r2SCAN predicts that SrMo<sub>2</sub>O<sub>6</sub> in R-3 has a total magnetic moment per atom of 0.00 μB/atom.